Formula, Symmetry, Case, Method, Remark, Result
wurtzite AlP, -, "(0001) biaxial strain, ε = -1.5%", LDA, without LO-TO splitting, ω_max(Γ) 451 cm^-1
magnesium mercury zinc selenide (MgHg₂ZnSe₄), Ama2, -, PBEsol, doubtful: the gap is so narrow that the bands may be inverted, effective mass of electrons 0.04 m0
Cd2Be2SeTe3, P3m1, -, HSE06, -, effective mass of electrons 0.19 m0
MnAgCuAl, F-43m, -1% biaxial strain in the (001) plane, r²SCAN, -, atomic volume 14.7 Å³ per atom
Na₂CdSiSeS₃, Cmc2₁, -, PBEsol, -, enthalpy of formation -0.87 eV/atom
ZrCoCu₄ intermetallic, F4̄3m, -, r²SCAN, doubtful, atomic volume 13.3 Å³ per atom
HfTiGa₄Al₆ intermetallic, I4̄2m, -, r2SCAN+D3(BJ)-ATM, -, computed bandgap 0.00 eV
Ti₂Al₃Co₃ intermetallic, R3̄m, lattice parameters set to Ti₂Al₃Pt₃ values, r²SCAN, -, elastic stiffness constant C44 51.56 GPa; Poisson's ratio (Voigt–Reuss–Hill average) 0.170; polycrystalline longitudinal sound velocity 5.443 km s⁻¹; polycrystalline transverse sound velocity 3.432 km s⁻¹; elastic Debye temperature θ_D 453.6 K